formula; space group; case; functional; average volume per atom [Å³ per atom]
SiGe; #160; -0.5% isotropic strain within the (0001) plane; PET-MAD-S 1.6 (machine-learned potential); 21